First-principles data

According to HSE, In2Sb7 [P-31m] (remark: doubtful) has a density of states within about 0.2 eV of the Fermi energy of 0.300 states/eV per atom.
According to r²SCAN, Cu2SiSe3 [Cc] (+3% biaxial strain in the (100) plane) has a 50th-percentile optical transition energy of 3.401 eV, an energy difference ΔE with respect to the unstrained lattice of 15.82 meV atom⁻¹ and an average in-plane stress (σ_xx + σ_yy)/2 (tensile > 0) of 3.984 GPa.
According to r²SCAN, PtZn2Sn [P6_3/mmc] has a calculated VBM–CBM gap of 0.0 eV.
According to revTPSS, CsNaMnCl4Br2 [I-4m2] has a calculated VBM–CBM gap of 0.9 eV.
At the r2SCAN+rVV10 level, WCo [Pmma] shows a density of states within about 0.4 eV of the Fermi energy of 0.828 states/eV per atom.
Experimentally, BiSCl (SbSI type, Pnma) has a band gap of 1.89 eV. At the HSE06+D3(BJ) level, BiSCl [P3m1] shows a calculated VBM–CBM gap of 2.3 eV.
According to GGA-PBEsol, Cd2OSe [P4/nmm] has a density of states within about 0.2 eV of the Fermi energy of 0.191 states/eV per atom.
At the HSE level, TaPt3 [Fm-3m] (on the lattice of TaCu3) shows a calculated VBM–CBM gap of 0.0 eV.
According to r2SCAN+D4+SOC, In3BN2Sb2 [Pm] has a density of states within about 0.2 eV of the Fermi energy of 0.158 states/eV per atom.
At the r²SCAN level, Cs4IrS4 [C2/m] (+1.5% uniaxial strain along [100]) (remark: not the ground state) shows a largest single-site spin moment (m_max) of 1.381 μB, an energy difference ΔE with respect to the unstrained lattice of 0.368 meV atom⁻¹ and a tension-positive uniaxial stress of 0.218 GPa.
At the PBEsol+DMFT level, Ca2V3O8 [C2/m] (-0.75% biaxial strain in the (001) plane) shows a largest local d moment surviving at long times in the paramagnet of 0.991 μB and a largest instantaneous d-shell moment m_inst of 1.562 μB.
According to AM05, SrZrSbPO8 [Cm] (on the lattice of SrZrSbAsO8) has an effective mass of electrons of 0.90 m0.